Q: What does DFT (r2SCAN) give for Li5PSe (P4/mmm)?
A: The calculated band gap is 1.83 eV.

Task: estimate the DFT (PBEsol) result for Cu2CaGeTe4 (I-42m, tetragonal).
Answer: energy of formation -0.34 eV/atom

Task: estimate the DFT (r2SCAN) result for Hf5Ir (C2/m) (on the lattice of Ta5Ir).
Answer: bulk modulus 223 GPa

Task: estimate the mBEEF result for CeScSi (I4/mmm) (remark: doubtful: the cell isn't fully relaxed).
Answer: energy of formation -0.62 eV/atom

Task: estimate the PET-OMat-S (machine-learned potential) result for Mn2Hf2CSi2 (I4/mmm, tetragonal).
Answer: elastic constant C44 76.92 GPa, Poisson's ratio (Hill average) 0.255, longitudinal speed of sound in a polycrystal 5.692 km/s, transverse speed of sound in a polycrystal 3.264 km/s and elastic Debye temperature 451.1 K

Task: estimate the hybrid DFT (HSE06) result for K2SrZn2Se3S (P-1).
Answer: density 3.720 g/cm³, mean distance to the nearest neighbour 2.675 Å, lattice constant a 8.037 Å, lattice constant b 8.323 Å and lattice constant c 8.381 Å

Task: estimate the DFT (r2SCAN) result for Si2CN4 (Aea2, orthorhombic) (remark: doubtful).
Answer: hole mass (harmonic mean over directions) 2.023 m_e

Q: What does optB88-vdW give for Cd3ZnS2Te2 (R3m, rhombohedral) (+1% biaxial strain parallel to (0001))?
A: The volume is 29.9 Å³/atom.

Task: estimate the DFT (PBEsol) result for In6AlP7 (R3m, rhombohedral).
Answer: calculated band gap 0.78 eV

Task: estimate the PET-OMat-S (machine-learned potential) result for Fe4CoNi2 (Fmm2) (remark: without LO-TO splitting).
Answer: top optical phonon 297 cm-1

Task: estimate the BEEF-vdW result for Ta2IrGe2 (P4/mbm).
Answer: volume 16.3 Å³/atom

Task: estimate the r2SCAN+D3(BJ) result for C6N6O3 (P21, monoclinic) (at p = 6 GPa) (remark: doubtful).
Answer: mean electron mass 2.19 m_e